DFT results

[rVV10] TaVSn2S6TeSe in P3m1 (remark: doubtful: the cell and its end members may not have kept one structure): mixing enthalpy with respect to P3m1 Ta2Sn2S6TeSe and P3m1 V2Sn2S6TeSe = -14.38 meV atom⁻¹